First-principles data

transition-state theory on rev-vdW-DF2//r2SCAN+rVV10 run on bare TiN(100) slab, bis(ethylcyclopentadienyl)ruthenium adsorbed on a full inhibitor layer of imidazole (bound by imidazole → C3H3N2* + ½ H2; 3.9 per nm²), 1.78 nm² of surface per supercell (remark: not checked against measurements; with estimated vibrations) finished: Arrhenius activation energy E_a,des for desorption of the intact molecule, T = 250 °C = 0.71 eV, log10 k_des (k_des in s⁻¹) for desorption of the intact molecule at 150 °C = 9.8, log10 k_des (k_des in s⁻¹) for desorption of the intact molecule at 250 °C = 11.4, log10 k_des (k_des in s⁻¹) for desorption of the intact molecule at 350 °C = 12.5
transition-state theory on r2SCAN+rVV10 run on dried amorphous SiO2, with strained, exposed Si and 1.4 free OH per nm², bis(ethylcyclopentadienyl)ruthenium adsorbed on a full inhibitor layer of butanethiol (bound by BuSH → C4H9S* + H*; 0.7 per nm²), 1.45 nm² cell (remark: not checked against measurements; one patch of a glass that a learned potential made; the slab has a lower form; with estimated vibrations) finished: Arrhenius activation energy E_a,des for desorption of the intact molecule, T = 250 °C = 0.87 eV, log10 of the pre-exponential for desorption of the adsorbed molecule without reaction, in s⁻¹, at 250 °C = 18.2, log10 k_des (k_des in s⁻¹) for desorption of the intact molecule at 150 °C = 7.9, log10 k_des (k_des in s⁻¹) for desorption of the intact molecule at 250 °C = 9.9, log10 k_des (k_des in s⁻¹) for desorption of the intact molecule at 350 °C = 11.2